DFT results

Crystal  Case  Functional  Remark  Result
amorphous Al2O3 with 7.2 OH per nm²  O atom (bonded to H and C; donating an H bond to O) of intact adsorbed HCOOH, coverage 0.90 per nm²  r2SCAN ΔSCF on r2SCAN+rVV10 geometries  not checked against measurements; one small patch, and a learned potential made the glass; the surface is metastable, as it has a lower form; at best metastable, as a reacted form is lower  initial-state part of the O 1s shift (relative to O bonded to H and C in gaseous HCOOH) 0.31 eV
α-cristobalite SiO2(101) with 4.9 single silanols per nm²  O atom (in Cl3MoO; bonded to Mo) of the adsorbed product of the step O-H* + MoOCl4 → O-MoOCl3* + HCl, coverage 0.61 per nm²  r2SCAN ΔSCF on r2SCAN+rVV10 geometries  not checked against measurements; the product may have lower forms  O 1s XPS shift due to initial-state effects, relative to Mo-bound O in MoOCl4 vapor 0.04 eV
SiO2-covered Si(110)  O atom (bonded to 2 Si at 1.63 to 1.67 Å with an angle of 127°; 3.3 Å from the defect's centre; 0.9 Å into the amorphous SiO2 from the interface) at a Si dangling bond (backed by three Si, a centre of the Pb family) (charge 0; spin moment 1 μB; 0.9 Å into the Si from the interface) in a stack  PBEsol ΔSCF on HSE06 geometries  atoms' shifts narrowly missed their lab check; one small model of the interface  initial-state component of the O 1s binding-energy shift, referenced to the average peak position inside the pristine a-SiO2 0.03 eV; final-state contribution to the O 1s core-level shift relative to the mean line inside defect-free amorphous SiO2 -1.08 eV
a-InGaZnO4 (6.9 OH/nm²)  surface O atom (bonded to Mo of the adsorbate; 1.9 Å above the adsorbate-free surface's top heavy atom) beside reacted MoF6 (turned into F6MoO (with O from the slab, on In and Zn)), adsorbed at a surface density of 0.86 × 10¹⁴ per cm²  r2SCAN ΔSCF on r2SCAN+rVV10 geometries  its lab check passed, but had no case like this; one small patch, and a learned potential made the glass; the surface is metastable, as it has a lower form; other products may be lower  initial-state contribution to the O 1s core-level shift relative to the substrate peak 2.20 eV
OH-terminated m-HfO2(-111) (terminal OH: 2.3 nm⁻², bridging OH: 2.3 nm⁻²)  O atom (in C9H17HfN2O3; bonded to H and O, and to Hf of the surface; donating an H bond to O) of the adsorbed product of the step O-Hf(C5H5)(NMe2)2* + O3 → O-Hf(C5H5)(NMe2)(NMeCH2-OOOH)* (earlier: HfCp(NMe2)3 binds at O-H and loses NMe2 as HNMe2), adsorbed at a surface density of 0.76 × 10¹⁴ per cm²  r2SCAN ΔSCF on r2SCAN+rVV10 geometries  its lab check passed, but had no case like this; the product may have lower forms  initial-state contribution to the O 1s core-level shift relative to the substrate peak 2.28 eV